When the conversion of surface-bound SiIN(C(CH3)(NCH(CH3)2))(CH(CH3)2) to surface-bound SiN(C(CH3)(NCH(CH3)2))(CH(CH3)2) plus one iodine adatom on the cobalt/silicon-terminated (100) face of CoSi is calculated with r2SCAN+rVV10//rev-vdW-DF2 (remark: not checked against measurements; the slab's lower magnetic state isn't used), the Δ_rE for separately adsorbed species is 0.09 eV.
When gaseous HfF3(OH) (name: trifluoro(hydroxo)hafnium) is calculated with ωB97M-V without VV10//ωB97X-D3(BJ), the permanent dipole moment is 2.68 D.